Simulation summary

Task: estimate the HSE06 ΔSCF on r2SCAN+rVV10 geometries result for a surface Zr atom (bonded to 6 O, and to B of the adsorbate; 1.5 Å below the adsorbate-free surface's top heavy atom) beside reacted B2H6 (rearranged) on hydroxylated monoclinic ZrO2(-111), with 4.5 bridging OH per nm² (coverage 0.75 per nm²) (remark: its lab check passed, but had no case like this; other products may be lower; less sure for a transition metal in a compound).
Answer: Zr 3d5/2 binding energy shift relative to the substrate peak 0.30 eV